Computed values

Calculations on tetragonal NiSiP2 (P-4m2, tetragonal) (C222-type ordering) with PET-OMat-S (machine-learned potential) yield an energy relative to the P-4m2 order of -0.541 meV/atom.
With PBEsol, we obtain for orthorhombic CdBaCs2As2 (Pccm, orthorhombic) an energy relative to the P-4m2 order of -4.188 meV/atom.
Calculations on tetragonal Al2Pt2CoCrTi2 (P4mm, tetragonal) with r²SCAN (remark: doubtful: it includes the strain energy of another functional's geometry) yield an energy relative to the P-4m2 order of 81.30 meV/atom.
With HSE06, we obtain for orthorhombic Cd4S2SeTe (Pmm2, orthorhombic) an energy relative to the P-4m2 order of -3.116 meV/atom.
Calculations on tetragonal RbCs3Se2 (I-42d, tetragonal) with HSE06 yield an energy relative to the P-4m2 order of -1.046 meV/atom.
With PET-OMat-S (machine-learned potential), we obtain for tetragonal Al2Ag2NiRhTi2 (P4mm, tetragonal) an energy relative to the P-4m2 order of 62.17 meV/atom.
Calculations on orthorhombic AlZnCo2Rh2Ti2 (Imma, orthorhombic) with LDA (remark: doubtful: it includes the strain energy of another functional's geometry) yield an energy relative to the P-4m2 order of -13.36 meV/atom.
With SCAN+rVV10, we obtain for orthorhombic ZnCdMg2Te4 (Pmm2, orthorhombic) (remark: doubtful: it includes the strain energy of another functional's geometry) an energy relative to the P-4m2 order of -3.317 meV/atom.